Computed values

tetragonal Cd2GaNaS4 (I-42m) | r2SCAN+D3(BJ) | orientationally averaged electronic relative permittivity εr,∞ 4.839 | long-wavelength refractive index n∞ averaged over polarisation directions 2.200 | birefringence Δn (ne − no) -0.021
orthorhombic Cd4MgS5 (Imm2) | r2SCAN | orientationally averaged electronic relative permittivity εr,∞ 5.058 | long-wavelength refractive index n∞ averaged over polarisation directions 2.249
monoclinic BaScTe3 (C2/m) | r2SCAN (remark: doubtful: it relaxed to a cell whose proportions differ from the given one's by over 8%) | orientationally averaged electronic relative permittivity εr,∞ 8.208 | long-wavelength refractive index n∞ averaged over polarisation directions 2.865
tetragonal At2Cs2I2Pb (I4/mmm), external pressure of 1.5 GPa | PBEsol | orientationally averaged electronic relative permittivity εr,∞ 5.341 | long-wavelength refractive index n∞ averaged over polarisation directions 2.311
Na3Tl2Br5 (C2/m) | r2SCAN | orientationally averaged electronic relative permittivity εr,∞ 3.397 | long-wavelength refractive index n∞ averaged over polarisation directions 1.843
orthorhombic BaGa2Se4 (Cccm) | r2SCAN | orientationally averaged electronic relative permittivity εr,∞ 5.364 | long-wavelength refractive index n∞ averaged over polarisation directions 2.316
monoclinic I4InNaRb2 (P2/m), +1.5% biaxial strain parallel to (100), zero out-of-plane strain | r2SCAN+D3(BJ)-ATM | orientationally averaged electronic relative permittivity εr,∞ 3.332 | long-wavelength refractive index n∞ averaged over polarisation directions 1.825
monoclinic Cl2Cs2F2KRb (P2/m) | r2SCAN | orientationally averaged electronic relative permittivity εr,∞ 2.179 | long-wavelength refractive index n∞ averaged over polarisation directions 1.476
BeHgS2 (Cm) | r2SCAN+D3(BJ)-ATM | orientationally averaged electronic relative permittivity εr,∞ 6.718 | long-wavelength refractive index n∞ averaged over polarisation directions 2.592
orthorhombic O3Sr2Zn (Pnma), biaxial ε∥ = -1%, (100) plane | r2SCAN+D3(BJ) | orientationally averaged electronic relative permittivity εr,∞ 3.780 | long-wavelength refractive index n∞ averaged over polarisation directions 1.944
monoclinic CdGeO4SnZn (Pm), +4.5% [010]/[001] shear strain | PBEsol (remark: doubtful) | orientationally averaged electronic relative permittivity εr,∞ 10.64 | long-wavelength refractive index n∞ averaged over polarisation directions 3.261
rhombohedral BeTe2Zn (R3m) | PBEsol (remark: doubtful: it relaxed to a cell whose proportions differ from the given one's by over 8%) | orientationally averaged electronic relative permittivity εr,∞ 8.223 | long-wavelength refractive index n∞ averaged over polarisation directions 2.868 | birefringence Δn (ne − no) 0.031
cubic AtFr (Pm-3m) | r2SCAN | orientationally averaged electronic relative permittivity εr,∞ 3.505 | long-wavelength refractive index n∞ averaged over polarisation directions 1.872 | birefringence Δn (ne − no) 0.000
orthorhombic SeSr3Te2 (Immm) | r2SCAN | orientationally averaged electronic relative permittivity εr,∞ 5.137 | long-wavelength refractive index n∞ averaged over polarisation directions 2.266
triclinic Bi2CsKO5 (P1) | EV93 | orientationally averaged electronic relative permittivity εr,∞ 4.286 | long-wavelength refractive index n∞ averaged over polarisation directions 2.070
monoclinic Ge3Si2Sn (Cm) | r2SCAN (remark: doubtful) | orientationally averaged electronic relative permittivity εr,∞ 15.28 | long-wavelength refractive index n∞ averaged over polarisation directions 3.909
tetragonal AgAlGeS4 (I-4) | PBEsol | orientationally averaged electronic relative permittivity εr,∞ 6.748 | long-wavelength refractive index n∞ averaged over polarisation directions 2.598 | birefringence Δn (ne − no) -0.051
triclinic NaTe (P-1) | PBEsol (remark: doubtful: two programs disagree under PBEsol) | orientationally averaged electronic relative permittivity εr,∞ 16.49 | long-wavelength refractive index n∞ averaged over polarisation directions 4.061
hexagonal CsSbZn (P-6m2) | PBEsol (remark: doubtful) | orientationally averaged electronic relative permittivity εr,∞ 14.75 | long-wavelength refractive index n∞ averaged over polarisation directions 3.840
rhombohedral Al3GaInN5 (R3m) | PBEsol (remark: doubtful) | orientationally averaged electronic relative permittivity εr,∞ 5.551 | lattice thermal conductivity (κxx + κyy + κzz)/3 at 300 K 77.02 W/mK | phonon thermal conductivity perpendicular to the c-axis at 300 K 101.3 W/mK | κph ∥ c at 300 K 28.50 W/mK | isotropic average of the lattice thermal conductivity tensor at 300 K in the absence of isotopic disorder 79.08 W/mK | long-wavelength refractive index n∞ averaged over polarisation directions 2.356
monoclinic CaMg7SSeTe6 (Pm) | r2SCAN | orientationally averaged electronic relative permittivity εr,∞ 4.706 | long-wavelength refractive index n∞ averaged over polarisation directions 2.169
monoclinic CN4Rb4Si (C2/m) | PBEsol (remark: doubtful) | orientationally averaged electronic relative permittivity εr,∞ 3.168 | long-wavelength refractive index n∞ averaged over polarisation directions 1.780
monoclinic BaHfO6PbZr (Cm) | PBEsol | orientationally averaged electronic relative permittivity εr,∞ 5.452 | long-wavelength refractive index n∞ averaged over polarisation directions 2.335
orthorhombic CaHf2O6Zn (Imm2) | r2SCAN+D3(BJ)-ATM | orientationally averaged electronic relative permittivity εr,∞ 4.320 | long-wavelength refractive index n∞ averaged over polarisation directions 2.078